Computed values

[r2SCAN+rVV10] Fm-3m ZrB12(100) on P4/mmm FePt(001), fit 3: interface separation energy = 4.39 J/m2, d_min (film–substrate) = 2.10 angstrom, work function difference (film minus the substrate) = -0.378 eV
[r2SCAN+rVV10 with HSE06 band edges] P21/c BaO2H2(011)/R-3m CuRhO2(10-14) junction: valence band discontinuity ΔEv (positive if higher in the film) = -1.23 eV, conduction band discontinuity ΔEc (positive if higher in the film) = 2.96 eV
[r2SCAN+rVV10 with HSE06 band edges] WSSe monolayer (S side down) contacted by Zn(10-10) (remark: this method failed a lab check: a barrier's change between two contacts, against spectra): n-type barrier height = 0.499 eV, p-type barrier height = 1.43 eV
[r2SCAN+rVV10] Fm-3m TiN(100) on Cmcm Sr3Sn2O7(100): d_min (film–substrate) = 1.96 angstrom, interfacial dipole energy = 1.83 eV
[r2SCAN+rVV10 with HSE06 band edges] Pm-3m SmRh(100) on Fm-3m CaO(100) (remark: this method failed a lab check: a barrier's change between two metals on one substrate; 4f levels left out): n-type barrier height = 2.02 eV, p-type barrier height = 3.29 eV
[r2SCAN+rVV10 with HSE06 band edges] R-3m Ca2AsI(0001) contacted by Fm-3m Ag(111) (remark: this method failed a lab check: a barrier's change between two metals on one substrate): n-type barrier height = 0.811 eV, p-type barrier height = 1.29 eV
[r2SCAN with hybrid band edges] amorphous Al0.6Zn0.4O0.95N0.24 on GaN (remark: a learned potential made the glass; this method failed a lab check: barrier for electrons): conduction band discontinuity ΔEc (positive if higher in the insulator) = 0.943 eV
[r2SCAN+rVV10] P63/mmc CuS(0001) with an Im-3m Li(111) overlayer: d_min (film–substrate) = 2.25 angstrom
[r2SCAN+rVV10] F-43m CuI(111)A with a Fm-3m Au(111) overlayer, fit 3: d_min (film–substrate) = 2.61 angstrom, interfacial dipole energy = 0.585 eV
[r2SCAN+rVV10] Fm-3m Li2Se(110) with a Fm-3m HfN(100) overlayer (remark: this method failed a lab check: work of separation): interface separation energy = 0.655 J/m2
[HSE06 with r2SCAN's spin-orbit shift] Bi2Te3/ZrSe3 heterobilayer: calculated band gap Eg of the bottom layer = 1.22 eV
[r2SCAN+rVV10] P21/c Ba2Bi2O5(10-1) with a Fm-3m SnTe(111) overlayer: interface separation energy = 0.694 J/m2, d_min (film–substrate) = 2.10 angstrom, interfacial dipole energy = 2.23 eV
[r2SCAN+rVV10] Ir(111) on TiN(110) (rock salt structure): work of interfacial separation per unit area = 4.13 J/m2, metal–substrate work of adhesion Wa (not exceeding 2σ_metal) = 4.13 J/m2, Young's contact angle = 65.2 °, interlayer distance at the interface = 2.09 angstrom
[r2SCAN+rVV10 with HSE06 band edges] Pmc21 AlGaN2(100) [wurtzite (11-20)]/R-3c Fe2O3(01-12) junction: valence band discontinuity ΔEv (positive if higher in the film) = 0.154 eV, conduction band discontinuity ΔEc (positive if higher in the film) = 1.10 eV
[r2SCAN+rVV10 with HSE06 band edges] P63/mmc RhTe(10-10) on Pm-3m RbAu(110) (remark: this method failed a lab check: a barrier's change between two metals on one substrate): n-type barrier height = -0.0956 eV, p-type barrier height = 0.276 eV
[r2SCAN+rVV10 with HSE06 band edges] I-4 ZnAl2Te4(100)/C2/m Ga2O3(100) junction, fit 2: valence band discontinuity ΔEv (positive if higher in the film) = 1.72 eV, conduction band discontinuity ΔEc (positive if higher in the film) = -0.256 eV